Computed values

- Sc2HfP2 (Immm): MACE-MPA-0 (machine-learned potential) ΔHf -1.05 eV atom⁻¹
- CaZnO2 (Pnma): DFT (PBEsol) Debye temperature ΘD from the average sound velocity 518.2 K
- ordered In₀.₂Ga₀.₄Al₀.₄As (Imm2): PET-MAD-S 1.6 (machine-learned potential) lowest zone-centre optic mode frequency (negative when imaginary) 52.55 1/cm, Tr(κL)/3 at room temperature 19.62 W m⁻¹ K⁻¹, direction-averaged lattice contribution to the thermal conductivity at room temperature with every element isotopically pure 19.78 W m⁻¹ K⁻¹
- AuCs₂Br (R-3m): r2SCAN meta-GGA atomic volume 48.7 Å³/atom